{"formula": "α-BiNbO4", "case": "300 K", "xc": "r²SCAN", "frequency below which heat is carried (50%) [cm-1]": 60, "frequency below which heat is carried (90%) [cm-1]": 297}
{"formula": "monoclinic Pd2P2O7", "sg": "C2/c", "case": "300 K", "xc": "r²SCAN", "frequency below which heat is carried (50%) [cm-1]": 49, "frequency below which heat is carried (90%) [cm-1]": 138}
{"formula": "tetragonal Sc3C4", "sg": "P4/mnc", "case": "600 K", "xc": "r²SCAN", "frequency below which heat is carried (50%) [cm-1]": 93, "frequency below which heat is carried (90%) [cm-1]": 177}
{"formula": "Ho2HgO4", "sg": "C2/m", "case": "at 300 K", "xc": "r²SCAN", "frequency below which heat is carried (50%) [cm-1]": 42, "frequency below which heat is carried (90%) [cm-1]": 139}
{"formula": "orthorhombic MnCrSb2O8", "sg": "Cmmm", "case": "600 K", "xc": "r²SCAN+U", "frequency below which heat is carried (50%) [cm-1]": 112, "frequency below which heat is carried (90%) [cm-1]": 281}
{"formula": "tetragonal CoF2", "sg": "P42/mnm", "case": "600 K", "xc": "r²SCAN+U", "frequency below which heat is carried (50%) [cm-1]": 94, "frequency below which heat is carried (90%) [cm-1]": 222}
{"formula": "melilite-type Y2Be2SiO7", "case": "300 K", "xc": "r²SCAN", "frequency below which heat is carried (50%) [cm-1]": 73, "frequency below which heat is carried (90%) [cm-1]": 218}
{"formula": "tetragonal SrMn2As2", "sg": "I4/mmm", "case": "300 K", "xc": "r²SCAN", "frequency below which heat is carried (50%) [cm-1]": 58, "frequency below which heat is carried (90%) [cm-1]": 186}
{"formula": "cubic ZrPtSn", "sg": "F-43m", "case": "300 K", "xc": "r²SCAN", "frequency below which heat is carried (50%) [cm-1]": 68, "frequency below which heat is carried (90%) [cm-1]": 145}
{"formula": "tetragonal Cu2GaAlTe4", "sg": "I-4", "case": "300 K", "xc": "r²SCAN+rVV10", "frequency below which heat is carried (50%) [cm-1]": 32, "frequency below which heat is carried (90%) [cm-1]": 73}
{"formula": "orthorhombic TiSnS3", "sg": "Pnma", "case": "300 K", "xc": "r²SCAN+rVV10", "frequency below which heat is carried (50%) [cm-1]": 39, "frequency below which heat is carried (90%) [cm-1]": 153}
{"formula": "Al2S3", "sg": "R-3c", "case": "at 300 K", "xc": "r²SCAN", "frequency below which heat is carried (50%) [cm-1]": 115, "frequency below which heat is carried (90%) [cm-1]": 271}